Calculated properties

We ran r2SCAN meta-GGA on polonium(IV) oxide (PoO2) (P63/mmc) and found that its magnetic moment per atom is 0.00 μB/atom.

When MgHf2S4 (Fd-3m) is calculated with r2SCAN meta-GGA, the bulk modulus B is 91 GPa.